Computed values

With RPBE ΔSCF on r²SCAN+rVV10 geometries, we obtain for a surface Ni atom (bonded to 6 Al and 4 Ni, and to C of the adsorbate; 0.1 Å below the adsorbate-free surface's top heavy atom) beside reacted acetic acid (split into C2H3O (on Al and Ni) and OH (on Al and Ni)) on pristine NiAl(110) (surface coverage 1.08 nm⁻²) (remark: its lab check passed, but had no case like this; other products may be lower) a Ni 2p3/2 binding energy (referenced to the Fermi level, calibrated to one measured line) of 853.45 eV and an E_B(Ni 2p3/2) − E_B(substrate Ni 2p3/2) of 0.58 eV.

With DFT-r2SCAN, we obtain for tantalum interstitial in amorphous TiSi (starting positions at the largest voids, after relaxation, mean over sites) (remark: this method missed its lab check; a learned potential made the glass; single hops understate the barrier to diffusion) a min E_m (single hop) of 1.40 eV and a dissolution energy at the saddle point of the lowest-barrier hop, relative to bulk Ta of 1.20 eV.

With LAK on r²SCAN geometries, we obtain for a Ga atom (bonded to 4 O at 1.82 to 1.85 Å) in low-density a-InGaZnO4 (ρ = 5.24 g/cm³) (non-defective cell, melt-quench realization 2) (remark: such values missed their lab check; a learned potential made the glass) a ⁷¹Ga quadrupolar coupling constant C_Q of -6.2 MHz.

Calculations on the gas-phase dissociation Si(NMe2)2(OEt)⁺ → Si(NMe2)(OEt)⁺ + NMe2 with ωB97M-V//ωB97X-D3(BJ) (remark: not checked against measurements) yield a fragmentation energy at 0 K of 4.65 eV.

Calculations on F in place of one Cu atom 1.2 Å below the Cu(110) surface (F relaxes off the site) with BEEF-vdW on rescaled rev-vdW-DF2 geometries (remark: the same calculation in rev-vdW-DF2 missed its lab check on pure metals) yield a formation energy of substitutional F on the Cu site relative to HF(g) − 1/2 H2(g) and Cu(s) of 0.21 eV and a segregation energy ΔE_seg referenced to a like site 3.7 Å beneath the surface (negative values favour this site) of -1.49 eV.

Calculations on CH3C(CH3)C(CH3)CH3* on Ru(10-15) with optB88-vdW//rev-vdW-DF2 (remark: the same calculation in rev-vdW-DF2 missed its lab check on binding energies) yield a Gibbs adsorption energy within the harmonic approximation at 200 °C and 10 Pa of -0.57 eV, a Gibbs adsorption energy within the harmonic approximation at 300 °C and 10 Pa of -0.28 eV and a Gibbs adsorption energy within the harmonic approximation at 400 °C and 10 Pa of 0.00 eV.

Calculations on an O atom (neighbours Zn at 1.93 Å (which has 4 O), Zn at 1.93 Å (4 O), Zn at 1.94 Å (3 O); 2.42 Å from the defect) at interstitial H (charge 0; as H on metal; nearest metals Zn at 1.8 Å, Zn at 1.8 Å, Ga at 3.1 Å, In at 3.1 Å and Zn at 3.2 Å) in amorphous In-Ga-Zn oxide (In:Ga:Zn = 1:1:4) with LAK on r²SCAN geometries (remark: a learned potential made the glass; the structure isn't a minimum in HSE06; this form is never the stable one in HSE06) yield a contact hyperfine parameter for O-17 of -45.6 MHz, a ¹⁷O hyperfine principal value (smallest in magnitude) of -18.6 MHz, a principal ¹⁷O HFCC (middle in magnitude) of -18.9 MHz and a largest-magnitude ¹⁷O A-tensor principal component of -99.3 MHz.

With HSE06 on r²SCAN+rVV10 geometries, we obtain for sphalerite-type Zn0.67Mg0.33O with Be occupying 8.33% of the cation sublattice (zero pressure, one Zn28Mg16Be4O48 SQS) (remark: not checked against measurements) a relative energy with respect to the wurtzite phase of 26.7 meV per formula unit.

Calculations on the Ir(111) slab with a single S-for-Ir substitution at 4.4 Å depth with BEEF-vdW on rescaled rev-vdW-DF2 geometries (remark: the same calculation in rev-vdW-DF2 missed its lab check on pure metals) yield a substitution energy of S for Ir (S referenced to gas-phase H2S minus H2, Ir to solid Ir) of 2.49 eV.

With LAK on r²SCAN geometries, we obtain for an In atom (bonded to 6 O; 2.94 Å from the defect) at interstitial H (charge +1; as a hydroxyl; nearest metals In at 2.9 Å, In at 2.9 Å, In at 2.9 Å, In at 3.1 Å and In at 3.1 Å) in amorphous In2O3 (remark: such values missed their lab check, which had only other elements; a learned potential made the glass) an indium-115 quadrupolar coupling C_Q of -246 MHz.

Calculations on the reaction O-H* + Ru(EtCp)2 → O-Ru(EtCp)* + EtCpH (Ru(EtCp)2 = bis(ethylcyclopentadienyl)ruthenium) at a full inhibitor layer of trimethoxy(propyl)silane (bound by Si(nPr)(OMe)3 + H* → SiC5H13O2* + CH4O; 1.8 per nm²) on TiN(111) surface with a full O monolayer at bulk-continuation N sites, one in three O present as O-H (1.62 nm² of surface per supercell) with r²SCAN+rVV10 (remark: not checked against measurements; an unconfirmed saddle) yield a transition-state energy referenced to the reactants at infinite separation of 1.94 eV, an activation barrier from the adsorbed state of 2.78 eV and a shift of the transition-state energy by the inhibitor, inhibited less uninhibited surface, each at its best site of 1.01 eV.

With r²SCAN-D4/SMD//B3LYP-D4, we obtain for the aqueous cleavage of the Si-N bond of SiH-NH at a corner of the cage Si4(NH)6, whose other corners bear H (a cluster model of silicon nitride) by water (alternative direct route with no adduct rather than the lowest route found, in neat water with 3 additional explicit waters) (remark: this method missed its lab check; ωB97M-V's Si-N barriers are far below those from measured etch rates) an overall free-energy barrier ΔG‡ (25 °C, largest climb from the reactants or any earlier minimum) of 68.7 kJ mol⁻¹.